Computed values

Within DFT-PBEsol, rhombohedral In$_{3}$GaP$_{2}$Sb$_{2}$ (space group R3m, no. 160) (+3.6% biaxial strain in (0001), no Poisson relaxation) is found to have a DOS near E$_{F}$ (about ±0.2 eV) of 0.046 states/eV per atom, an energy difference ΔE with respect to the unstrained lattice of 27.38 meV per atom and an average of the two in-plane principal stresses (tension taken as positive) of 3.952 GPa.

Within PET-OMAD-S (machine-learned potential), cubic RbBaSb (space group F$\bar{4}$3m, no. 216) is found to have a lowest optical phonon frequency at Γ (imaginary shown as negative) of 78.41 cm⁻¹.

Within DFT-PBEsol, cubic MgIr$_{2}$In (space group Fm$\bar{3}$m, no. 225) is found to have a dimensionless electron–phonon coupling λ$_{el}$-ph of 0.113 and an electronic mean free path ℓ at room temperature of 34.57 nm.

Within DFT-PBEsol, monoclinic Ag$_{3}$NbS$_{2}$TeSe (space group Cm, no. 8) (+1% biaxial strain parallel to (001)) is found to have an ε(0) of 6.5.

orthorhombic TaNb$_{2}$HfN$_{4}$ (space group Pmm2, no. 25) (in the unit cell of TaNb$_{2}$VN$_{4}$) was studied in DFT-r2SCAN, where its average nearest-neighbor distance ⟨d$_{NN}$⟩ equals 2.180 Å and its average distance from the Hf site to its 6 nearest neighbors equals 2.211 Å.

Within DFT-r2SCAN, monoclinic MgCu$_{2}$SnSSe$_{3}$ (space group Cm, no. 8) is found to have an enthalpy of formation of -0.65 eV/atom.

Within vdW-DF-cx, tetragonal Ti$_{2}$WRh (space group P4/mmm, no. 123) is found to have a lowest optical phonon frequency at Γ (imaginary shown as negative) of 132.2 cm⁻¹.

monoclinic AgSO$_{3}$ (space group P2$_{1}$/m, no. 11) was studied in DFT-HSE06, where its enthalpy of formation equals -0.48 eV/atom.